Calculated properties

P-6m2 NbN(10-10) on Pm-3m NdB6(111), fit 2 by r2SCAN+rVV10 => work of interfacial separation 1.93 J m⁻², shortest distance across the interface 1.48 Å, work function of NbN minus that of NdB$_{6}$ 1.30 eV
Ho(0001)/TiN(100) interface by r2SCAN+rVV10 => work of interfacial separation 2.49 J m⁻², shortest distance across the interface 2.35 Å, work function of Ho minus that of TiN 0.602 eV
B$_{4}$C(010)/PoO$_{2}$(111) interface by r2SCAN+rVV10 => work of interfacial separation 4.21 J m⁻², shortest distance across the interface 1.39 Å, interface dipole barrier 0.229 eV
Nb$_{5}$N$_{6}$(0001)/Rh(111) interface by r2SCAN+rVV10 => work of interfacial separation 2.90 J m⁻², shortest distance across the interface 2.39 Å, work function of Nb$_{5}$N$_{6}$ minus that of Rh -1.78 eV
AgAlO$_{2}$(10-10)/cubic SrZrO$_{3}$(110) interface by r2SCAN+rVV10 => work of interfacial separation 1.02 J m⁻², shortest distance across the interface 1.88 Å, interface dipole barrier 0.869 eV
Cs$_{2}$P$_{3}$(111)/tetragonal GeO$_{2}$(110) interface by r2SCAN+rVV10 => work of interfacial separation 0.622 J m⁻², shortest distance across the interface 2.96 Å, interface dipole barrier -3.04 eV
Fm-3m NdTe(100) on P4/mmm FePd(101) by r2SCAN+rVV10 => work of interfacial separation 1.95 J m⁻², shortest distance across the interface 2.70 Å, work function of NdTe minus that of FePd -1.68 eV
Pt(111)/WN(0001) interface, coincidence cell 2 by r2SCAN+rVV10 => work of interfacial separation 6.78 J m⁻², shortest distance across the interface 2.64 Å, work function of Pt minus that of WN 0.504 eV
Fe(100)/Sr$_{3}$Sn$_{2}$O$_{7}$(100) interface by r2SCAN+rVV10 (remark: this method failed a lab check: work of separation) => work of interfacial separation 1.09 J m⁻²
Fm-3m Ir(110) on P-43m Cu3VSe4(110) by r2SCAN+rVV10 (remark: this method failed a lab check: work of separation) => work of interfacial separation 2.79 J m⁻²
Sr$_{2}$ZnN$_{2}$(001)/SrTiO$_{3}$(110) interface, coincidence cell 2 by r2SCAN+rVV10 => work of interfacial separation 0.809 J m⁻², shortest distance across the interface 2.44 Å, interface dipole barrier -2.28 eV
Pt(001) on YF3(010) (β-YF3 structure) by r2SCAN+rVV10 (remark: this method failed a lab check: a work of adhesion's change between two substrates) => work of separation (WoS) 0.450 J m⁻², work of adhesion W$_{ad}$ (at most 2γ_metal) 0.449 J m⁻², equilibrium wetting angle θ$_{eq}$ 145 deg